We ran r2SCAN+rVV10 on the reaction GeH4(g) → GeH3* + H* (dissociative adsorption; GeH3 goes to the Sn atom and H to the Ge atom) at neighbouring atoms of two dimers in one row (bare Ge and bare Sn) on 2×1 reconstruction of the clean Ge(001) surface (2.56 nm² slab cell) and found that its d(Ge–Sn) at the TS (bond formed) is 3.10 Å, its d(H–Ge) at the TS (bond formed) is 1.74 Å, its d(Ge–H) at the TS (bond cleaved) is 1.83 Å and its lower bound on the imaginary frequency of the transition state is 326 cm-1.